[r²SCAN+rVV10] Bi5O5ICl4 in P4/ncc: volume = 22 Å³/atom
[r²SCAN] Ba4Pb3Ti4Nb4O24 in P-3m1: calculated band gap = 0.0 eV
[r²SCAN] ScHfTe3 in R-3: density = 6.86 g/cm³, energy above competing phases = 1 meV/atom, cohesive energy = 4.62 eV/atom, states at Fermi level = 0.44 per eV per atom
[r²SCAN] Ni6GeSi in Fm-3m: net magnetic moment = 0.0 μB/atom
[r²SCAN+rVV10] KAl2GeAs in P2/m: density = 3.33 g/cm³, energy above competing phases = -31 meV/atom, cohesive energy = 3.55 eV/atom
[rev-vdW-DF2] Cd3I5Cl in P31m: density = 5.39 g/cm³, energy above competing phases = 11 meV/atom
[r²SCANh] NdTiTaO6 in C2: volume = 13 Å³/atom
[AMSET without the carriers' screening of phonons (r²SCAN's bands fitted to HSE06's, with spin-orbit coupling)] La3Au3Bi4 in I-43d, temperature: 900, bands: hse06, carriers: holes, doping: 19: mobility of holes at 900 K by AMSET = 29 cm²/(V s), mobility of holes at 900 K by AMSET along the second-best axis = 29 cm²/(V s), share of polar phonons in the pure crystal's scattering of holes at 900 K = 93 %, rate at which polar phonons scatter holes in the pure crystal at 900 K = 39.7 per ps, mobility with 10¹⁹ holes per cm³ at 900 K by AMSET = 27 cm²/(V s), conductivity with 10¹⁹ holes per cm³ at 900 K by AMSET = 242 S/cm
[r²SCAN] Pb2Cu3PdO7 in P2/m: bulk modulus = 137 GPa
[r²SCAN] Ca2LaAgCu2O6 in P4/mmm: density = 5.88 g/cm³, energy above competing phases = 164 meV/atom, cohesive energy = 4.97 eV/atom, states at Fermi level = 0.13 per eV per atom
[r²SCAN] BaSn in Cmcm: net magnetic moment = 0.0 μB/atom
[r²SCAN] Pd3PtI4Br4 in P2_1: formation energy = -0.3 eV/atom